Relaxed structures from a DFT study of Ga on As's site at the As core of the perfect 60° dislocation in GaAs (F-43m)

They can include metastable forms and reference structures, such as a clean host or a free molecule. Learned potentials proposed many of the starting structures, and made any amorphous part.

The defect in the dipole's cell (As287Ga289, charge +2), relaxed in r2SCAN:
576
Lattice="18.9511 -19.7375 -0.8986 22.6495 19.7375 0.508 0 0 16.0337" pbc="T T T"
As 24.832 -0.432 -0.223
As 23.025 -3.707 0.017
Ga 18.368 -2.879 0.004
Ga 25.332 -2.869 0.019
Ga 23.189 -6.171 0.145
As 16.125 -3.757 0.087
As 20.635 -16.856 0.209
Ga 23.008 -16.016 0.209
As 23.182 -13.553 0.238
As 25.605 -10.273 0.235
Ga 20.931 -9.452 0.225
As 20.881 -6.99 0.166
As 27.961 -6.925 0.211
Ga 16.288 -6.204 0.224
As 30.34 -3.439 0.191
Ga 16.12 -16.038 0.267
As 16.276 -13.583 0.326
Ga 25.543 -12.76 0.257
Ga 18.578 -12.741 0.266
As 18.627 -10.284 0.268
Ga 27.952 -9.443 0.278
Ga 30.302 -5.996 0.276
Ga 14.075 -9.5 0.384
As 14.03 -7.069 0.392
Ga 11.718 -3.393 0.408
As 11.786 -10.286 0.511
Ga 32.878 -2.741 0.494
Ga 9.486 -6.329 0.618
As 7.172 -7.016 0.715
As 9.432 -3.891 0.723
As 40.419 -0.436 0.663
As 33.501 -0.318 0.738
Ga 35.91 0.445 0.692
As 36.459 2.869 0.837
Ga 5.167 -2.844 0.868
Ga 1.183 0.447 1.049
Ga 32.139 3.97 1.007
Ga 34.444 7.041 0.959
As 5.726 -0.422 1.063
Ga 8.145 0.377 1.097
As 8.809 2.769 1.141
As 29.903 3.114 1.143
As 32.131 6.36 1.059
Ga 27.571 7.088 1.239
Ga 29.827 10.299 1.16
Ga 11.35 3.46 1.31
As 11.313 5.999 1.265
Ga 13.655 6.917 1.339
As 13.658 9.436 1.281
As 27.533 9.513 1.254
Ga 22.974 10.282 1.35
Ga 25.328 13.592 1.336
Ga 25.456 3.749 1.414
As 18.408 6.15 1.415
As 25.322 6.196 1.353
Ga 20.716 6.983 1.406
As 20.67 9.443 1.378
Ga 16.003 10.267 1.353
As 23.026 12.74 1.378
As 16.063 12.755 1.356
Ga 18.423 13.554 1.397
As 25.503 16.048 1.413
As 16.261 2.833 1.484
As 23.221 2.865 1.509
Ga 18.571 3.689 1.5
As 18.618 16.019 1.457
Ga 20.99 16.864 1.464
As 14.456 -0.56 1.643
Ga 16.698 0.398 1.669
Ga 23.636 0.427 1.739
As 21.378 -0.437 1.762
As 28.278 -0.359 1.774
As 19.534 -3.714 2.032
Ga 21.812 -2.877 1.992
As 26.611 -3.658 2.067
Ga 14.985 -2.951 2.084
Ga 28.955 -2.772 2.124
Ga 30.27 0.907 2.065
Ga 19.528 -16.018 2.222
Ga 22.034 -12.729 2.243
As 22.093 -10.265 2.232
Ga 24.423 -9.451 2.229
As 17.431 -7.012 2.233
As 24.393 -6.976 2.166
Ga 19.711 -6.17 2.163
Ga 26.721 -6.139 2.191
As 17.196 -16.883 2.257
As 19.706 -13.561 2.263
Ga 15.181 -12.734 2.343
As 29.119 -10.323 2.301
Ga 17.488 -9.462 2.277
As 31.478 -6.893 2.311
As 15.205 -10.298 2.375
Ga 12.886 -6.317 2.421
Ga 10.634 -9.517 2.531
Ga 33.855 -6.125 2.455
As 12.803 -3.877 2.451
As 34.014 -3.64 2.505
As 10.61 -7.105 2.593
Ga 36.449 -2.863 2.567
As 36.967 -0.431 2.685
Ga 39.346 0.421 2.676
Ga 6.072 -6.202 2.752
As 6.157 -3.767 2.845
Ga 8.445 -3.057 2.832
Ga 32.57 0.731 2.785
Ga 35.461 3.79 2.86
As 35.539 6.214 2.942
As 2.273 -0.411 3.038
As 33.171 3.087 2.98
As 9.081 -0.71 3.082
Ga 4.648 0.446 3.07
As 5.194 2.872 3.106
Ga 7.633 3.634 3.149
Ga 30.997 7.118 3.085
As 30.964 9.524 3.142
Ga 28.764 3.909 3.165
As 7.753 6.118 3.167
As 28.719 6.317 3.225
Ga 10.133 6.89 3.249
As 12.68 2.721 3.347
As 24.116 9.459 3.345
Ga 12.489 10.315 3.264
Ga 26.396 10.31 3.275
As 26.427 12.748 3.322
As 26.603 2.916 3.424
Ga 15.005 3.649 3.447
As 14.885 6.127 3.367
As 21.887 6.162 3.415
Ga 17.215 6.97 3.406
Ga 24.166 7.01 3.361
As 17.182 9.445 3.366
Ga 19.512 10.265 3.382
As 19.572 12.73 3.397
Ga 21.9 13.566 3.392
Ga 24.428 16.894 3.434
Ga 13.177 0.27 3.521
As 19.773 2.86 3.531
Ga 22.049 3.707 3.497
As 22.096 16.024 3.455
As 17.899 -0.442 3.728
Ga 20.167 0.416 3.72
Ga 27.052 0.5 3.727
As 24.831 -0.432 3.786
As 23.024 -3.706 4.026
Ga 18.358 -2.873 4.014
Ga 25.332 -2.869 4.027
As 16.121 -3.753 4.115
As 20.639 -16.856 4.216
Ga 23.013 -16.018 4.214
As 23.184 -13.554 4.245
As 25.607 -10.274 4.244
Ga 20.929 -9.449 4.232
As 20.88 -6.988 4.175
As 27.961 -6.925 4.22
Ga 16.283 -6.198 4.238
Ga 23.188 -6.169 4.154
As 30.34 -3.44 4.199
Ga 16.118 -16.036 4.273
As 16.275 -13.582 4.333
Ga 25.546 -12.761 4.266
Ga 18.576 -12.738 4.273
As 18.625 -10.281 4.277
Ga 27.954 -9.443 4.286
Ga 30.303 -5.996 4.284
Ga 14.072 -9.495 4.394
As 14.029 -7.069 4.411
Ga 11.63 -3.02 4.448
As 11.158 -0.649 4.399
As 11.782 -10.279 4.514
Ga 32.876 -2.741 4.501
Ga 9.467 -6.374 4.634
As 7.157 -7.048 4.73
As 40.426 -0.434 4.668
As 33.498 -0.318 4.744
Ga 35.905 0.445 4.697
As 9.465 -3.988 4.762
As 36.458 2.869 4.844
Ga 5.165 -2.848 4.88
Ga 1.197 0.446 5.049
Ga 32.139 3.971 5.015
Ga 34.442 7.047 4.965
As 5.722 -0.434 5.069
Ga 8.143 0.358 5.07
As 32.131 6.362 5.066
As 8.823 2.76 5.151
As 29.904 3.114 5.151
Ga 27.563 7.076 5.247
Ga 29.811 10.279 5.171
Ga 11.358 3.469 5.303
As 11.317 6.008 5.275
Ga 13.656 6.929 5.347
As 13.66 9.445 5.291
As 27.521 9.497 5.263
Ga 25.331 13.592 5.344
Ga 25.451 3.744 5.421
As 18.412 6.157 5.424
As 25.316 6.189 5.361
Ga 20.719 6.986 5.415
As 20.673 9.446 5.386
Ga 16.006 10.273 5.362
Ga 22.977 10.284 5.358
As 23.029 12.74 5.385
As 16.065 12.759 5.364
Ga 18.425 13.558 5.404
As 25.503 16.046 5.42
As 16.265 2.843 5.49
As 23.216 2.862 5.517
Ga 18.57 3.695 5.511
As 18.62 16.022 5.464
Ga 20.993 16.866 5.469
As 14.458 -0.525 5.613
Ga 16.695 0.402 5.694
Ga 23.627 0.424 5.744
As 21.368 -0.438 5.764
As 28.28 -0.359 5.782
As 19.53 -3.714 6.039
Ga 21.808 -2.877 6
As 26.612 -3.659 6.075
Ga 14.943 -2.921 6.092
Ga 28.956 -2.773 6.132
Ga 30.272 0.907 6.074
Ga 19.525 -16.016 6.224
Ga 22.032 -12.726 6.247
As 22.093 -10.263 6.238
Ga 24.423 -9.45 6.236
As 17.429 -7.011 6.243
As 24.393 -6.976 6.173
Ga 19.708 -6.169 6.171
Ga 26.722 -6.139 6.2
As 17.194 -16.881 6.263
As 19.705 -13.559 6.269
As 29.119 -10.321 6.311
Ga 17.487 -9.46 6.286
As 31.477 -6.891 6.32
Ga 15.181 -12.737 6.351
As 15.205 -10.301 6.381
Ga 12.869 -6.276 6.421
As 12.764 -3.86 6.403
Ga 10.636 -9.525 6.545
Ga 33.854 -6.124 6.464
As 34.013 -3.639 6.512
As 10.612 -7.123 6.606
Ga 36.447 -2.862 6.573
As 36.961 -0.43 6.689
Ga 39.337 0.424 6.674
Ga 6.067 -6.207 6.758
Ga 8.449 -3.081 6.807
Ga 32.572 0.731 6.794
As 6.153 -3.773 6.857
Ga 35.461 3.791 6.867
As 35.538 6.215 6.947
As 2.272 -0.411 7.046
As 33.172 3.087 6.987
As 9.056 -0.718 7.109
Ga 4.651 0.443 7.07
As 5.197 2.87 7.113
Ga 7.64 3.628 7.149
Ga 30.995 7.114 7.094
Ga 28.763 3.905 7.173
As 7.756 6.115 7.176
As 28.718 6.313 7.234
As 30.963 9.517 7.151
As 12.674 2.717 7.345
Ga 10.135 6.891 7.256
Ga 12.489 10.318 7.274
Ga 26.392 10.306 7.284
As 26.422 12.743 7.331
As 26.601 2.914 7.431
Ga 15 3.648 7.45
As 14.884 6.127 7.374
As 21.887 6.162 7.424
Ga 17.214 6.971 7.414
Ga 24.165 7.008 7.37
As 17.183 9.445 7.374
As 24.113 9.457 7.355
Ga 19.512 10.266 7.39
As 19.572 12.73 7.405
Ga 21.9 13.566 7.399
Ga 24.427 16.894 7.439
Ga 13.146 0.26 7.492
As 19.774 2.861 7.539
Ga 22.05 3.707 7.506
As 22.095 16.024 7.462
As 17.91 -0.442 7.738
Ga 20.174 0.417 7.731
Ga 27.051 0.498 7.732
As 24.832 -0.434 7.789
As 23.025 -3.708 8.032
Ga 18.351 -2.875 8.019
Ga 25.332 -2.87 8.035
As 16.11 -3.746 8.11
As 20.632 -16.855 8.218
Ga 23.005 -16.011 8.211
As 23.181 -13.549 8.249
Ga 20.929 -9.451 8.24
As 20.88 -6.99 8.182
As 27.962 -6.925 8.229
Ga 16.274 -6.192 8.244
Ga 23.188 -6.171 8.161
As 30.34 -3.44 8.208
Ga 16.118 -16.037 8.283
As 16.274 -13.582 8.343
Ga 25.544 -12.759 8.269
Ga 18.576 -12.74 8.282
As 18.625 -10.284 8.284
As 25.606 -10.272 8.251
Ga 27.954 -9.444 8.296
Ga 30.303 -5.996 8.294
Ga 14.072 -9.496 8.398
As 14.023 -7.073 8.397
Ga 11.644 -3.022 8.414
As 11.138 -0.652 8.43
As 11.785 -10.291 8.524
Ga 32.878 -2.74 8.511
Ga 9.465 -6.375 8.635
As 7.156 -7.052 8.736
As 40.406 -0.435 8.667
Ga 35.91 0.446 8.708
As 9.473 -3.988 8.755
As 33.501 -0.318 8.754
Ga 5.152 -2.854 8.882
As 36.457 2.871 8.853
Ga 1.163 0.45 9.038
Ga 32.139 3.968 9.023
Ga 34.443 7.038 8.975
As 5.699 -0.438 9.086
Ga 8.123 0.35 9.084
As 32.131 6.357 9.074
As 8.813 2.751 9.163
As 29.903 3.11 9.159
Ga 29.811 10.276 9.177
Ga 11.348 3.456 9.297
As 11.316 6 9.285
Ga 27.563 7.075 9.255
As 13.658 9.442 9.3
As 27.52 9.495 9.271
Ga 25.452 3.743 9.43
As 18.41 6.154 9.431
As 25.316 6.188 9.37
Ga 13.654 6.925 9.353
Ga 20.717 6.984 9.423
As 20.67 9.444 9.394
Ga 16.004 10.271 9.369
Ga 22.974 10.281 9.366
As 23.024 12.738 9.394
As 16.063 12.758 9.372
Ga 18.422 13.556 9.412
Ga 25.325 13.588 9.351
As 25.492 16.041 9.429
As 16.262 2.838 9.494
As 23.217 2.861 9.525
Ga 18.569 3.692 9.519
As 18.615 16.02 9.47
Ga 20.985 16.864 9.472
As 14.451 -0.532 9.618
Ga 16.695 0.394 9.694
As 21.382 -0.44 9.768
As 28.278 -0.36 9.79
Ga 23.637 0.423 9.751
As 19.534 -3.717 10.04
Ga 21.811 -2.88 10.006
As 26.611 -3.659 10.084
Ga 14.958 -2.92 10.102
Ga 28.955 -2.773 10.14
Ga 30.271 0.904 10.083
Ga 19.528 -16.02 10.234
As 22.093 -10.265 10.246
Ga 24.423 -9.451 10.244
As 17.429 -7.013 10.244
As 24.393 -6.977 10.181
Ga 19.709 -6.171 10.178
Ga 26.721 -6.139 10.208
As 17.196 -16.884 10.273
As 19.706 -13.563 10.278
Ga 22.033 -12.729 10.256
As 29.118 -10.329 10.322
Ga 17.487 -9.462 10.293
As 31.477 -6.894 10.329
Ga 15.18 -12.734 10.362
As 15.202 -10.296 10.391
Ga 12.875 -6.305 10.413
As 12.783 -3.891 10.366
Ga 33.854 -6.126 10.473
As 34.014 -3.641 10.522
Ga 10.636 -9.535 10.55
As 10.612 -7.133 10.607
Ga 36.449 -2.864 10.584
As 36.967 -0.432 10.701
Ga 39.346 0.421 10.689
Ga 6.063 -6.214 10.761
Ga 8.439 -3.105 10.787
Ga 32.571 0.731 10.804
As 6.141 -3.779 10.861
Ga 35.461 3.789 10.878
As 2.214 -0.41 11.037
Ga 4.557 0.463 11.032
As 33.171 3.087 10.997
As 35.538 6.214 10.96
As 5.176 2.874 11.111
Ga 7.621 3.634 11.147
Ga 30.995 7.109 11.102
As 8.96 -0.72 11.171
Ga 28.764 3.903 11.181
As 7.747 6.117 11.181
As 28.718 6.311 11.241
As 30.962 9.512 11.157
Ga 10.13 6.879 11.264
Ga 12.487 10.312 11.284
Ga 26.391 10.303 11.291
As 26.418 12.741 11.339
As 12.675 2.733 11.369
As 26.601 2.912 11.44
As 14.883 6.127 11.383
As 21.886 6.161 11.432
Ga 17.215 6.97 11.422
Ga 24.165 7.007 11.378
As 17.18 9.443 11.383
As 24.111 9.456 11.363
Ga 19.51 10.263 11.398
As 19.567 12.728 11.414
Ga 21.893 13.563 11.406
Ga 24.406 16.889 11.44
As 19.776 2.859 11.547
Ga 15.017 3.652 11.461
Ga 22.051 3.707 11.514
As 22.08 16.021 11.468
Ga 13.296 0.335 11.554
As 17.935 -0.447 11.729
Ga 20.192 0.417 11.732
Ga 27.051 0.497 11.743
As 24.831 -0.434 11.8
As 23.025 -3.708 12.041
Ga 18.367 -2.878 12.024
Ga 25.332 -2.87 12.044
As 16.128 -3.758 12.108
As 20.634 -16.857 12.232
Ga 23.005 -16.017 12.225
Ga 20.93 -9.452 12.249
As 20.88 -6.991 12.19
As 27.961 -6.925 12.237
Ga 23.188 -6.171 12.17
As 30.34 -3.439 12.216
As 11.209 -0.752 12.221
Ga 16.12 -16.039 12.291
As 23.181 -13.553 12.261
Ga 25.542 -12.76 12.279
Ga 18.577 -12.742 12.29
As 18.626 -10.285 12.291
As 25.605 -10.273 12.26
Ga 27.952 -9.444 12.303
Ga 16.287 -6.201 12.251
Ga 30.302 -5.996 12.302
As 16.276 -13.584 12.35
Ga 14.072 -9.495 12.413
As 14.027 -7.063 12.405
Ga 11.638 -3.153 12.366
As 11.785 -10.285 12.536
Ga 32.878 -2.741 12.52
Ga 9.463 -6.406 12.636
As 7.15 -7.06 12.741
As 9.448 -4.017 12.745
As 40.418 -0.437 12.687
Ga 35.911 0.444 12.717
As 33.502 -0.319 12.763
Ga 5.127 -2.856 12.876
As 36.459 2.868 12.862
As 5.564 -0.419 13.038
Ga 32.139 3.97 13.034
Ga 34.443 7.042 12.986
Ga 1.182 0.447 13.07
Ga 7.911 0.363 13.08
As 32.131 6.361 13.084
As 8.762 2.73 13.161
As 29.903 3.114 13.17
Ga 29.809 10.267 13.182
Ga 11.323 3.426 13.328
As 11.305 5.978 13.298
Ga 27.562 7.072 13.263
As 13.654 9.43 13.309
As 27.518 9.492 13.279
Ga 25.452 3.742 13.438
As 18.411 6.155 13.44
As 25.315 6.187 13.378
Ga 13.647 6.907 13.366
Ga 20.719 6.985 13.433
As 20.669 9.443 13.403
Ga 16 10.263 13.38
Ga 22.972 10.28 13.375
As 23.019 12.736 13.401
As 16.061 12.752 13.382
Ga 18.421 13.553 13.422
Ga 25.318 13.587 13.357
As 25.474 16.04 13.432
As 16.273 2.835 13.503
As 23.217 2.86 13.533
Ga 18.577 3.696 13.528
As 18.616 16.018 13.482
Ga 20.988 16.863 13.488
As 14.532 -0.504 13.651
Ga 16.767 0.404 13.694
As 21.377 -0.439 13.783
As 28.279 -0.359 13.8
Ga 23.634 0.423 13.763
Ga 21.813 -2.879 14.016
As 19.535 -3.717 14.052
As 26.611 -3.658 14.092
Ga 15.012 -2.902 14.092
Ga 28.955 -2.772 14.149
Ga 30.272 0.906 14.091
Ga 19.528 -16.019 14.246
As 24.393 -6.976 14.19
Ga 19.713 -6.172 14.187
Ga 26.721 -6.139 14.216
As 17.196 -16.883 14.283
As 19.706 -13.562 14.287
Ga 22.033 -12.73 14.266
As 22.093 -10.266 14.256
As 29.117 -10.325 14.328
Ga 17.49 -9.466 14.302
Ga 24.423 -9.451 14.254
As 17.433 -7.017 14.254
As 31.477 -6.894 14.337
Ga 15.182 -12.737 14.369
As 15.206 -10.3 14.398
Ga 12.884 -6.321 14.436
As 12.815 -3.861 14.363
Ga 33.854 -6.126 14.481
As 34.014 -3.641 14.531
Ga 10.639 -9.526 14.566
As 10.612 -7.114 14.624
Ga 36.448 -2.864 14.593
Ga 8.388 -3.11 14.749
Ga 11.112 -0.63 14.697
As 36.966 -0.432 14.711
Ga 39.345 0.421 14.701
Ga 6.052 -6.223 14.763
Ga 32.572 0.73 14.811
As 6.107 -3.792 14.857
Ga 35.462 3.788 14.886
As 33.172 3.087 15.006
As 35.54 6.213 14.968
As 8.767 -0.719 15.054
As 2.254 -0.411 15.073
Ga 4.62 0.454 15.103
As 5.183 2.875 15.13
Ga 30.998 7.116 15.112
Ga 7.62 3.634 15.16
Ga 28.764 3.908 15.191
As 7.748 6.118 15.192
As 30.965 9.522 15.167
As 28.72 6.317 15.251
Ga 10.128 6.886 15.272
Ga 12.487 10.313 15.29
Ga 26.389 10.3 15.299
As 26.41 12.736 15.346
As 12.633 2.617 15.395
As 26.602 2.916 15.449
As 14.863 6.084 15.391
As 21.887 6.16 15.441
Ga 17.2 6.947 15.431
Ga 24.165 7.006 15.387
As 17.172 9.427 15.392
As 24.111 9.454 15.372
Ga 19.504 10.255 15.408
As 19.566 12.723 15.423
Ga 21.895 13.561 15.417
Ga 14.99 3.59 15.47
Ga 22.053 3.706 15.523
As 22.089 16.021 15.482
Ga 24.419 16.891 15.461
Ga 13.242 0.139 15.615
As 19.779 2.859 15.556
As 17.927 -0.446 15.759
Ga 20.188 0.416 15.752
Ga 27.052 0.499 15.752
